Calculations on LiCuAlGaSe4 (space group Ama2, orthorhombic) with PET-OMAD-S (machine-learned potential) yield a shear modulus (VRH average) of 21.75 GPa, an isotropic Young's modulus in the Voigt–Reuss–Hill (VRH) scheme of 57.57 GPa, a highest phonon frequency at q = 0 for the cell used in the calculation of 404.8 cm⁻¹, an energy relative to the I-4 ordering of 0.466 meV/atom, a ν_VRH of 0.323 and a speed of sound (longitudinal, polycrystalline) of 4.260 km/s.

Calculations on Sn3Si4C2Ge5 (space group R3m, rhombohedral) with rSCAN yield a calculated band-gap energy of 0.0 eV.

With LDA, we obtain for NaYO2 (space group P63/mmc) (at 10 GPa) a calculated band-gap energy of 4.2 eV.

With LDA, we obtain for PdInSb4 (space group P4/mmm, tetragonal) (constrained to the PdAgSb4 lattice) an electronic DOS in a window of about ±0.2 eV centered on the Fermi energy of 0.538 states/eV per atom.

Calculations on Al2H2FBr3 (space group P3m1, trigonal) with PET-MAD-S 1.6+D3(BJ) (machine-learned potential) yield an atomic volume of 15 A^3/atom.

With r²SCAN, we obtain for PdAuCu3 (space group C2/c, monoclinic) (+1.5% [010]/[100] shear strain) an average nearest-neighbor distance ⟨d_NN⟩ of 2.591 Å, a shortest center-to-vertex distance in the Cu coordination polyhedron of 2.537 Å and a d_max from Cu to its first coordination shell of 2.819 Å.

With GGA-PBEsol, we obtain for TiTaNbCo (space group F-43m, cubic) a lowest ω_opt(Γ) (< 0 if imaginary) of 178.7 cm⁻¹.

Calculations on K4Mg4As2BiSb (space group I4mm, tetragonal) with HSE yield a calculated band-gap energy of 1.4 eV.

With GGA-PBEsol, we obtain for Zn4NiCuGa2 (space group P4/mmm) a calculated band-gap energy of 0.0 eV.

With r2SCAN+D3(BJ), we obtain for SiSeS (space group Pccm, orthorhombic) an atomic volume of 26 A^3/atom.

With HSE, we obtain for Ba2Cu4Sn3Bi (space group P-4m2) (+1% biaxial strain in the (100) plane) an energy difference ΔE with respect to the unstrained lattice of 1.484 meV/atom and a direction-averaged in-plane stress σ_ip (positive for tension) of 0.946 GPa.

Calculations on ordered Cd0.25Hg0.75Se (space group R3m, rhombohedral) with r²SCAN yield an elastic stiffness c44 of 11.99 GPa, a ν_VRH of 0.374, a speed of sound (longitudinal, polycrystalline) of 3.084 km/s, a speed of sound (shear waves, polycrystal) of 1.385 km/s and an elastic-constant Debye temperature T_D of 150.5 K.

Calculations on SmLiO2 (space group R-3m) with MACE-MPA-0 (machine-learned potential) yield a formation energy of -2.9 eV/atom.

With PET-OMat-S (machine-learned potential), we obtain for Ru3Ni2Al5 (space group P2/m, monoclinic) an atomic volume of 13 A^3/atom.

With HSE, we obtain for InGaAl4Bi2Sb4 (space group Cm, monoclinic) an atomic volume of 31 A^3/atom.

With TPSS, we obtain for Ti5Co6Ni (space group Immm, orthorhombic) (under 3 GPa) an electronic DOS in a window of about ±0.4 eV centered on the Fermi energy of 0.795 states/eV per atom.

Calculations on GaBN2 (space group P-4m2, tetragonal) (+2% axial strain in the [110] direction) with LDA (remark: doubtful: the result may have an error that comes from the set-up or the analysis) yield an average electron effective mass of 0.46 mₑ.

Calculations on C4H15B11Br6Ge (space group P-1, triclinic) with rVV10 yield a calculated band-gap energy of 3.5 eV.

With r2SCAN+D3(BJ), we obtain for C4H10N12O8 (space group C2/c, monoclinic) (under 3 GPa) a d_max from O to its first coordination shell of 1.459 Å and a volumetric strain of -12.12 %.

With PBEsol+U, we obtain for Mg7MnO8 (space group P4/mmm) a maximum local spin moment of 4.432 μ_B.

With PET-OMat-S (machine-learned potential), we obtain for Sr2Au3ZnGa4 (space group P-4m2) a bulk modulus B_0 of 58 GPa.

With rev-vdW-DF2, we obtain for ZrS3 (space group Cmcm, orthorhombic) (+0.5% axial strain in the [001] direction) a calculated direct band gap of 0.957 eV. In experiments on unstrained ZrS3 (ZrSe3 type, P21/m), the smallest direct gap is 2.57 eV (single crystal, E perpendicular to b, optical absorption).

Calculations on Heusler MnCo2Si (space group Fm-3m, cubic) (+2.4% biaxial (001) strain at constant perpendicular cell length) with HSE yield an electronic DOS in a window of about ±0.2 eV centered on the Fermi energy of 0.268 states/eV per atom, a spin polarization near E_F of 28.03 % and a maximum local spin moment of 3.529 μ_B. In the lab, unstrained MnCo2Si (Heusler, Fm-3m) shows an ordered moment of 3.57 μB (for Mn).

With AM05, we obtain for YRh2GaGe (space group P4/nmm, tetragonal) an electronic DOS in a window of about ±0.2 eV centered on the Fermi energy of 0.609 states/eV per atom.

With rVV10, we obtain for MnGa4 (space group Im-3m, cubic) (+4.5% [110]/[001] shear strain) (remark: not the ground state) a net spin moment of 0.1 Bohr magnetons per atom.

Calculations on Au2Sn3 (space group P63/mmc, hexagonal) with WC yield an electronic DOS in a window of about ±0.2 eV centered on the Fermi energy of 0.441 states/eV per atom.

Calculations on TiCoIrAl (space group P4222, tetragonal) with MACE-MPA-0 (machine-learned potential) (remark: without LO-TO splitting) yield a highest Γ-point phonon frequency of 351 cm⁻¹.

Calculations on ordered AlP0.75As0.25 (space group R3m, rhombohedral) (constrained to the Ga4P3As lattice) with GGA-PBEsol yield an average electron effective mass of 0.31 mₑ.

With HSE, we obtain for NdSCl (space group P4/nmm) a calculated band-gap energy of 1.8 eV.

Calculations on La3AsS3 (space group P21/m, monoclinic) (-1.6% axial strain in the [001] direction) with SCAN0 yield a calculated band-gap energy of 1.7 eV.

Calculations on C6H2B2Cl2O4 (space group P-1) with vdW-DF2 (remark: doubtful) yield an average electron effective mass of 3.06 mₑ.

With LDA, we obtain for Al2GeSe (space group I-42d, tetragonal) (-0.8% equibiaxial strain in (001)) a hole effective mass (harmonic mean over directions) of 0.490 mₑ.